Calculated properties

* C₁₄H₁₄Cl₄O [P-1]: r2SCAN+rVV10 effective mass of electrons at an angle of 13° to the crystallographic a axis 2.9 m_e, electron effective mass at 15° from the normal to the ac plane 7.6 m_e, electron effective mass at 7° from the normal to the ab plane 26 m_e
* Cs₂S₂O₆ [P6₃mc]: r2SCAN meta-GGA effective mass of conduction electrons within the a–b plane 0.65 m_e, conduction-band effective mass along c 3.3 m_e
* KMn₂SnBr₈ (potassium manganese tin bromide) [P-3]: r2SCAN+U+rVV10 effective mass of conduction electrons within the a–b plane 0.49 m_e, conduction-band effective mass along c 0.22 m_e
* BaHgNpBr₆ (barium mercury neptunium bromide) [P312]: r2SCAN+rVV10 effective mass of conduction electrons within the a–b plane 15 m_e, conduction-band effective mass along c 18 m_e
* Cs2U3O8(TeO3)2 [P-1]: r2SCAN meta-GGA effective mass of electrons at an angle of 3° to the crystallographic a axis 17 m_e
* CePN₃ [Cmcm]: r2SCAN meta-GGA conduction-band effective mass along c 16 m_e, effective electron mass in the b direction 17 m_e, conduction-band effective mass along a 24 m_e
* RbFeNpN₃ (rubidium iron neptunium nitride) [P-1]: r2SCAN meta-GGA effective mass of electrons at an angle of 6° to the crystallographic a axis 1.6 m_e, effective mass of electrons at an angle of 8° to [01−1] 5.1 m_e, effective mass of electrons at an angle of 11° to [011] 37 m_e
* RbCdPuTe₃ (rubidium cadmium plutonium telluride) [Cmcm]: r2SCAN+rVV10 conduction-band effective mass along c 1.9 m_e, conduction-band effective mass along a 6.6 m_e